Computed values

| crystal | symmetry | system | method | remark | N(E) within ~0.2 eV of EF [states/eV per atom] |
|---|---|---|---|---|---|
| monoclinic Cu2 La2 O5 | C2/m, #12 | (100) surface plane, t_film = 18.3 Å | DFT (r2SCAN) | - | 0.264 |
| hexagonal Ga1 Si1 Sr1 | P-6m2, #187 | (11-20) surface plane, t_film = 22.9 Å | r²SCAN+rVV10 | - | 0.315 |
| rhombohedral Co1 Pt3 Se8 | R-3m, #166 | 2D slab, 1-layer-thick film | r²SCAN+rVV10 | - | 0.671 |
| Hf2CoSi2 | C2/m | (010) surface, 3.8 Å film | DFT-PBEsol | - | 0.913 |
| monoclinic Si4 Ti2 V3 | P2_1/c, #14 | (100) surface plane, t_film = 12.1 Å | DFT-PBEsol | - | 0.570 |
| tetragonal Cu1 La4 Zn1 | P4/mmm, #123 | (110) surface plane, t_film = 10.5 Å | hybrid DFT (HSE06) | - | 0.871 |
| ZrTiN | C2/m | (001) surface, 4.9 Å film | hybrid DFT (HSE06) | doubtful: the average over energy may be far from the value at the Fermi level itself, and can even change the other way | 0.369 |
| monoclinic Pd1 Ti1 | P2_1/m, #11 | (010) surface plane, t_film = 13.6 Å | DFT (LDA) | - | 1.335 |
| orthorhombic Mo8 Ta1 W3 | Immm, #71 | (001) surface plane, t_film = 4.7 Å | DFT (r2SCAN) | doubtful | 1.820 |
| rhombohedral C2 N2 Nb1 Zr3 | R-3m, #166 | (11-20) surface plane, t_film = 6.4 Å | vdW-DF | - | 0.481 |
| Ag1 Pt1 Sc1 Zn1 | - | (110)-oriented slab, roughly 9 Å in thickness, outermost Ag sites occupied by Cd | DFT (LDA) | doubtful | 0.625 |
| tetragonal Hf2 Mo1 Pd1 | P4/mmm, #123 | (110) surface plane, t_film = 7.0 Å | r²SCAN+SOC | - | 0.999 |